Computed values

When an O guest atom in an interstitial hole of the asymmetric 22° (10 -9 -1 7)/(5 -11 6 7) grain boundary of A3 (hcp) Ru (site ranked 55 of 136 from the most stable by a learned potential, 0.84 solute atoms per nm²) is calculated with DFT-r2SCAN (remark: not checked against measurements), the solute segregation energy with respect to the most stable solute site in bulk Ru (negative for attraction) is -1.50 eV.